formula	space group	case	functional	remark	result
rubidium graphite	P6/mmm	-	MACE-MPA-0 (machine-learned potential)	-	single-crystal elastic constant C44 3.91 GPa
ordered Mg0.5Zn0.5Se(10-10)	R-3m	6.6 Å film	r2SCAN+rVV10	-	calculated band gap E_g 0.60 eV
MgGeO3	C2/m	(100) surface, 11.6 Å film	r2SCAN	-	ionization potential 7.14 eV
Ge5SiTa3	C2	neutral vacancy on the Ta sublattice (next to 9 Ge and 1 Si), 27-atom cell	PBE	-	average outward displacement of the defect's nearest neighbors -0.059 Å; largest displacement magnitude among host-lattice atoms 0.195 Å
Cs2PdPt2Se4(110)	Fmmm	5.7 Å film	HSE06@PBE	doubtful: the cells may differ in a second way, such as a distortion that only some of them made, so their differences needn't come from the stated change	CBM depth below vacuum 3.09 eV
Y2Ni2SiTe	R3m	(11-20) surface, 4.3 Å film	PBE	-	CBM depth below vacuum 2.43 eV
Hf2S6Ti	C2/m	2D sheet, 1 layer	PBE+D3(BJ)	-	cleaving energy 0.43 J/m²
As2CrMn(010)	Pmc21	18.2 Å film	PBEsol	-	work function φ 3.86 eV
Ga2In2S3Se	P3m1	neutral vacancy on the In sublattice (next to 1 Ga and 3 S), 32-atom cell, from the pure elements	SevenNet-0+D3(BJ) (machine-learned potential)	-	E_f 2.22 eV
LiCa4GaAs4	Cm	(010) surface, 6.4 Å film	HSE06@PBE	-	calculated smallest direct gap 0.976 eV
ordered Hf0.5Zr0.5O2(100)	Cmmm	13.8 Å film	rev-vdW-DF2	-	CBM depth below vacuum 4.01 eV
HfTi3Si3Ge	Pm	Mo substituting for Ti (site 3 of 3), 1 in 12	MACE-MPA-0 (machine-learned potential)	-	substitutional energy 0.98 eV
CaH4Mg(100)	P21/m	17.3 Å film	PBE	-	CBM depth below vacuum 3.32 eV
Hf3S5Te	-	neutral vacancy on the Hf sublattice (6-fold site) in a sheet, 27-atom cell	RPBE	-	calculated widest DOS gap near the Fermi level E_F 0.905 eV; calculated electronic gap between occupied and empty levels 0.905 eV
delafossite silver aluminum oxide	R-3m	In incorporated on the Al sublattice, 1 in 7	rev-vdW-DF2	doubtful: it includes the strain energy of another functional's geometry	substitutional energy 4.44 eV
SnMoS2Se2	P3m1	neutral S-on-Mo antisite (site 1 of 2), 36-atom cell	optB88-vdW	-	density of states within about 0.4 eV of the Fermi energy 0.301 states/eV per atom
fcc magnesium metal	-	substitutional Li, 1 in 27	r2SCAN	-	substitutional energy -0.08 eV
Al4BiSb3	Pmm2	-	PET-MAD-S 1.6 (machine-learned potential)	-	bulk modulus 50 GPa
Al2Si2Sr(11-20)	P-3m1	6.3 Å film	PBE+D4	-	density of states within about 0.2 eV of the Fermi energy 0.249 states/eV per atom
Al12CIn6N17	Cm	-	r2SCAN	-	maximum local spin moment 0.341 μB
In2N5Sc2Y	Immm	-	PBEsol	without LO-TO splitting	highest-frequency Γ mode without LO–TO splitting 606 cm^-1
Cd2MgS3TeZn	Pm	neutral vacancy on the Cd sublattice (next to 3 S and 1 Te), 32-atom cell	PBEsol	doubtful	net μ_spin per cell 0.332 μB; maximum local spin moment 0.071 μB
BiSbSeTe2	R3m	2D sheet, 2 layers	HSE06	doubtful	ionization potential 5.22 eV
GaAlN2	P3m1	(11-20) surface, 9.4 Å film	PBE+D3(BJ)	-	CBM depth below vacuum 3.41 eV